First-principles data

Calculations on CaMgZnWO6 (R3) with r2SCAN+D3(BJ) (remark: doubtful) yield a hole effective mass m_h* harmonically averaged over directions of 3.313 m0. With r2SCAN meta-GGA, we obtain for tetragonal ordered CdS0.4Te0.6 (I-4m2, tetragonal) a hole effective mass m_h* harmonically averaged over directions of 0.259 m0. With mBEEF, we obtain for orthorhombic Cs2HgIBr3 (Immm, orthorhombic) a hole effective mass m_h* harmonically averaged over directions of 0.470 m0. Calculations on tetragonal LaYV2O8 (I-4m2, tetragonal) with revTPSS (remark: doubtful) yield a hole effective mass m_h* harmonically averaged over directions of 4.138 m0. Calculations on tetragonal CsMg4P3 (P4/mmm, tetragonal) with r2SCAN meta-GGA yield a hole effective mass m_h* harmonically averaged over directions of 1.177 m0. With DFT (PBEsol), we obtain for NaAgGa2S4 (I-4) (remark: doubtful) a hole effective mass m_h* harmonically averaged over directions of 0.592 m0. Calculations on monoclinic HfZr2O6 (Cm, monoclinic) with r2SCAN+rVV10 (remark: doubtful) yield a hole effective mass m_h* harmonically averaged over directions of 1.973 m0. Calculations on monoclinic Rb2KTlI4 (P2/m, monoclinic) with rev-vdW-DF2 (remark: doubtful) yield a hole effective mass m_h* harmonically averaged over directions of 1.527 m0. With DFT (PBEsol), we obtain for rhombohedral Sr2BiTaO6 (R-3, rhombohedral) a hole effective mass m_h* harmonically averaged over directions of 0.475 m0, a polycrystalline shear modulus in the Voigt-Reuss-Hill approximation of 39.27 GPa, a Hill-averaged Young's modulus of 107.1 GPa, an elastic tensor component C11 of 232.3 GPa, an elastic tensor component C12 of 119.2 GPa and an elastic tensor component C13 of 78.97 GPa. With r2SCAN meta-GGA, we obtain for rhombohedral SrPbCl4 (R-3m, rhombohedral) ((1,1) superlattice) (remark: doubtful) a hole effective mass m_h* harmonically averaged over directions of 1.115 m0. With r2SCAN meta-GGA, we obtain for orthorhombic SnPtSe4 (Imma, orthorhombic) a hole effective mass m_h* harmonically averaged over directions of 0.544 m0, a polycrystalline shear modulus in the Voigt-Reuss-Hill approximation of 25.90 GPa, a Hill-averaged Young's modulus of 64.23 GPa, a Poisson's ratio ν_H in the Hill approximation of 0.240 and an aggregate compressional wave velocity V_P of 3.332 km/s. Calculations on cubic KLaSi2O6 (Fm-3m, cubic) with BEEF-vdW (remark: doubtful) yield a hole effective mass m_h* harmonically averaged over directions of 1.057 m0. With DFT (PBEsol), we obtain for monoclinic MgTa2S6 (C2/m, monoclinic) (remark: doubtful) a hole effective mass m_h* harmonically averaged over directions of 1.740 m0. Calculations on triclinic Mg2Hg4Se3S3 (P1, triclinic) with DFT (PBEsol) yield a hole effective mass m_h* harmonically averaged over directions of 0.177 m0, a polycrystalline shear modulus in the Voigt-Reuss-Hill approximation of 14.95 GPa, a Hill-averaged Young's modulus of 41.03 GPa, an ω_max(Γ) of the simulation cell of 347.2 1/cm, an E_mix (ref. MgHg2S3 and MgHg2Se3, both Cmc21) of -6.233 meV atom⁻¹ and a Poisson's ratio ν_H in the Hill approximation of 0.373. With TASK, we obtain for NaCu3O2 (P-3m1) a hole effective mass m_h* harmonically averaged over directions of 0.947 m0. Calculations on rhombohedral NaAgF6 (R-3, rhombohedral) with DFT-LDA (remark: doubtful) yield a hole effective mass m_h* harmonically averaged over directions of 3.686 m0. Calculations on triclinic VN2F4 (P-1, triclinic) with r2SCAN+D3(BJ) (remark: doubtful) yield a hole effective mass m_h* harmonically averaged over directions of 6.983 m0. Calculations on rhombohedral KLi2Cu3P2 (R-3m, rhombohedral) with r2SCAN+rVV10 (remark: doubtful: the gap is so narrow that the bands may be inverted) yield a hole effective mass m_h* harmonically averaged over directions of 0.135 m0. With DFT (PBEsol), we obtain for trigonal Sr2CaSe3 (P-3m1, trigonal) a hole effective mass m_h* harmonically averaged over directions of 0.393 m0, a polycrystalline shear modulus in the Voigt-Reuss-Hill approximation of 30.63 GPa, a Hill-averaged Young's modulus of 75.65 GPa, an elastic tensor component C11 of 85.59 GPa and an elastic tensor component C12 of 24.59 GPa. Calculations on trigonal Al2BP2As (P3m1, trigonal) with WC yield a hole effective mass m_h* harmonically averaged over directions of 0.273 m0. With r2SCAN meta-GGA, we obtain for trigonal Mg2HgP2 (P3m1, trigonal) a hole effective mass m_h* harmonically averaged over directions of 0.501 m0. With MGGAC, we obtain for tetragonal CsRbGa2O4 (I-4, tetragonal) a hole effective mass m_h* harmonically averaged over directions of 2.522 m0. With AM05, we obtain for In2Ga3P3Se3 (Pmm2) a hole effective mass m_h* harmonically averaged over directions of 0.393 m0. With DFT (PBEsol), we obtain for tetragonal In2AlP2As (I-4m2, tetragonal) a hole effective mass m_h* harmonically averaged over directions of 0.158 m0, a polycrystalline shear modulus in the Voigt-Reuss-Hill approximation of 33.54 GPa, a Hill-averaged Young's modulus of 86.59 GPa, an elastic tensor component C11 of 122.8 GPa and an elastic tensor component C12 of 32.13 GPa.